Calculated properties

crystal & symmetry & system & method & result \\
\hline
Co2Si (dicobalt silicide) & Fm-3m, No. 225 & - & PBEsol & lowest zone-center optical phonon frequency (negative if imaginary) 245.1 cm⁻¹ \\
BSi2Sb & I-42d, No. 122 & - & PBEsol & lowest zone-center optical phonon frequency (negative if imaginary) 104.3 cm⁻¹ \\
Ti3Ir2NiAl3 & P-62m, No. 189 & +4.5% biaxial strain in the (0001) plane & MACE-MPA-0 (machine-learned potential) & lowest zone-center optical phonon frequency (negative if imaginary) 58.42 cm⁻¹ \\
purple plague (AuAl2) & - & +1.2% biaxial strain in the (001) plane & PBEsol & lowest zone-center optical phonon frequency (negative if imaginary) 221.6 cm⁻¹ \\
Al3B2As5 & R3m, No. 160 & on the lattice of Ga3B2As5 & SevenNet-l3i5 (machine-learned potential) & lowest zone-center optical phonon frequency (negative if imaginary) 45.60 cm⁻¹ \\
Rh2In3 & P-3m1, No. 164 & -1.6% uniaxial strain along [0001] & HISS & lowest zone-center optical phonon frequency (negative if imaginary) 108.6 cm⁻¹ \\
CsScS2 & R-3m & - & PBEsol & lowest zone-center optical phonon frequency (negative if imaginary) 72.18 cm⁻¹; mean high-frequency relative permittivity 6.162; isotropically averaged refractive index n(λ → ∞) 2.482; optical anisotropy Δn (n_e − n_o) -0.234 \\
AcLuS3 & Cmcm, No. 63 & on the lattice of AcLuSe3 & HISS & lowest zone-center optical phonon frequency (negative if imaginary) 45.85 cm⁻¹ \\
LaCu4In & F-43m, No. 216 & +2% biaxial strain in the (001) plane, other dimensions held & PET-OMat-S (machine-learned potential) & lowest zone-center optical phonon frequency (negative if imaginary) 90.13 cm⁻¹ \\
ordered HgSe0.8Te0.2 & R3m, No. 160 & - & PBEsol & lowest zone-center optical phonon frequency (negative if imaginary) 15.92 cm⁻¹ \\
V2In & I4/mmm, No. 139 & -3% biaxial strain in the (001) plane, other dimensions held & N12 & lowest zone-center optical phonon frequency (negative if imaginary) 168.5 cm⁻¹ \\
CdHg2Se2Te & Cmc21, No. 36 & - & r²SCAN & lowest zone-center optical phonon frequency (negative if imaginary) 19.01 cm⁻¹; Tr(κ_L)/3 at 300 K 0.537 W/mK; orientation-averaged phonon thermal conductivity at 300 K for isotopically pure material 0.538 W/mK \\